Calculated properties

crystal; symmetry; case; experiment; method; remark; result
scheelite-type scandium orthovanadate; #88; N interstitial (N_i); -; the study of a defect in HSE06 (with r²SCAN's lattice and size correction); -; "defect's donor level by HSE06, below the conduction-band bottom 1.65 eV; defect's acceptor level by HSE06, above the valence-band top 2.45 eV"
K3Au3Tl2; #63; -; -; r²SCAN; -; "shear modulus 9 GPa; Young's modulus 25 GPa"
Zr6Ga2O; #225; -; -; r²SCAN; -; volume 19 Å³ per atom
delafossite silver indium oxide; -; -; -; HSE06 with spin-orbit coupling where it matters, at 300 K; -; density-of-states mass of the electrons in HSE06 0.33 mₑ
stannite Cu2CdGeTe4; -; -; density 6.05 g/cm³ (tetragonal); r²SCAN; -; "density 5.97 g/cm³; energy above competing phases 12 meV/atom; cohesive energy 2.96 eV/atom"
SnVO4; #65; -; -; r²SCAN; -; magnetic moment 0.2 μB per atom
Ta2W5; #166; (0001) surface plane; -; r²SCAN; -; surface energy 3.7 J/m²
Y2MgTe4; #166; -; -; HSE; -; "computed least direct gap 2.56 eV; computed band gap with spin-orbit coupling 1.57 eV"
ordered Cu2Ge0.125Si0.875Se2S; #6; -; -; r²SCANh; -; magnetic moment 0.0 μB per atom
Fe3GaSn2; P6/mmm; -; -; r²SCAN; -; "shear modulus 63 GPa; Young's modulus 157 GPa"
CaZrN2; #166; -; -; HSE06 with spin-orbit coupling where it matters, at 300 K; -; density-of-states mass of the electrons in HSE06 0.85 mₑ
Ta4Nb4Mo; #139; (110) surface plane; -; r²SCAN; -; surface energy 2.3 J/m²
SrLaMnNbO6; #7; (10-1) surface plane; -; r²SCAN; -; surface energy 1.2 J/m²
Mn2Pd3; #65; -; -; r²SCAN; -; bulk modulus 147 GPa
SbAsTe3; #12; -; -; r²SCAN+rVV10; -; formation energy -0.1 eV per atom
cubic BZO; #221; (100) surface plane; -; band alignment in G0W0 (on r²SCAN's bands); from the mean of two faces 1.6 eV apart; "ionisation energy by G0W0 5.87 eV; electron affinity by G0W0 at the most stable face 0.69 eV"